Calculated properties

Q: What does r²SCAN+rVV10 give for rhenium tribromide (ReBr3) in R-3m, no. 166?
A: The Δa/a (%) per 1% ΔV/V is 0.08 and the percentage change in lattice constant c for a volume change of 1% is 0.85.

Task: estimate the DFT (r2SCAN) result for CaNiGa2 in Cmcm.
Answer: relative increase in electrical resistivity with temperature at 300 K 0.36 % per K, electrical resistivity at 77 K 3.0 μΩ·cm, lowest 8 nm nanowire resistivity among the three axes at 300 K 23 μΩ·cm, current-weighted carrier mean free path ℓ (300 K) 7.6 nm, transport relaxation time τ_tr (Drude model, 300 K) 11 fs and carrier thermal conductivity at 300 K according to the Wiedemann–Franz law 41 W/mK